A freestanding 0.41 nm (112) film of Pt2Si [I4/mmm, No. 139] (2-monolayer film, J ∥ [11-1], 300 K) was studied in RPBE on rescaled r²SCAN geometries (remark: not checked against measurements), where its width-normalized ballistic conductance at ΔEF = -0.2 eV equals 6.05 G₀/nm, its width-normalized ballistic conductance at ΔEF = -0.1 eV equals 5.73 G₀/nm, its width-normalized ballistic conductance at ΔEF = +0.1 eV equals 5.93 G₀/nm and its width-normalized ballistic conductance at ΔEF = +0.2 eV equals 5.77 G₀/nm.

Ti(CH3O)Cl3 + CH3OH → Ti(CH3O)2Cl2 + HCl (gas-phase protonolysis) was studied in CCSD(T)//ωB97X-D3(BJ) (remark: the same calculation in ωB97M-V missed its lab check on activation energies; its basis overbinds saddles with such heavy atoms, so the barrier is probably too low), where its Δ‡H at 298 K (singlet PES, referenced to separated reactants) equals 16.8 kJ mol⁻¹.

The recoil ejection of Cl from the surface of Cl/Ru(0001) at a coverage of 15.9 atoms/nm² (T = 0 K, cell area A = 0.76 nm², E_recoil = 3.496 eV, outward and ⊥ surface, outermost Cl bound to 1 surface Ru, single trajectory) was studied in r²SCAN molecular dynamics, where its Cl rise (t = 174.78 fs) equals 3.53 Å.

Within ωB97X-D3(BJ), SiHI2CH3 + HI → SiHI3 + CH4 (gas-phase protonolysis) is found to have a r(Si–C) of the reacting bond in the first reactant of 1.85 Å, a Mayer's bond order for the reacting silicon-carbon bond in the first-listed reactant of 1.16, a Hirshfeld stockholder charge of the first reactant's silicon atom of 0.27 e, a d(H–I) of the reacting bond in the second reactant of 1.61 Å and a H–I Mayer bond order in the second reactant (reacting bond) of 0.99.

Within HSE06, Mg on Ga's site next to a vacancy of P in zinc-blende GaP [F-43m] (charge -1, spin 1/2, about Cs symmetry, nucleus: P with 4 Ga at 2.36 to 2.41 Å, 2.41 Å from the atom with the most spin) is found to have a net unpaired spin inside the atomic Voronoi polyhedron of 0.029 electrons, a spin-up minus spin-down s occupation in the atom's PAW sphere of 0.003 electrons, an atomic p spin population ρp (PAW sphere) of 0.010 electrons and a d-projected spin magnetization within the atom's PAW sphere of 0.002 electrons.

Within ωB97X-D3(BJ), the product complex of the gas-phase protolysis Ni(EtCp)2 + HCl → Ni(EtCp)Cl + EtCpH (triplet; EtCpH: 1-ethylcyclopentadiene) is found to have a distance between the Ni and C atoms whose bond is broken in the reaction of 2.45 Å, a Mayer bond order of the Ni–C bond broken in the reaction of 0.44, a distance between the H and Cl atoms whose bond is broken in the reaction of 4.96 Å, a Mayer bond order of the H–Cl bond broken in the reaction of 0.00, a nickel–chlorine distance for the bond that the reaction forms of 2.19 Å and a Mayer bond order of the new Ni–Cl bond made by the reaction of 0.85.

a vacant O site with NH introduced, near the interface of amorphous La2O3 on amorphous SiO2 (distance from interface 1 into the amorphous La2O3: 0.5 Å) was studied in HSE06 (remark: one site in one model; the passivant doesn't stay bonded at the defect; its depth differs with its charge), where its M_tot (spin) for charge state +2 equals 0.00 μB.

the reaction Ir(MeCp)(chd)* → Ir(chd)* + (MeCp)* on Ir(211) precovered with 7.7 O per nm² (1.82 nm² cell, chd: 1,3-cyclohexadiene) was studied in harmonic transition-state theory on optB88-vdW//rev-vdW-DF2 (remark: the same calculation in rev-vdW-DF2 missed its lab check on clean surfaces' barriers; an adsorbate's ring lies on the surface, and has nearly left its metal; an adsorbed state may be short-lived; may be too fast, as any rise to the separated fragments isn't counted), where its log10 of the forward rate constant in s⁻¹ at 200 °C equals 12.2, its log10 of the forward rate constant in s⁻¹ at 300 °C equals 12.3 and its log10 of the forward rate constant in s⁻¹ at 400 °C equals 12.3.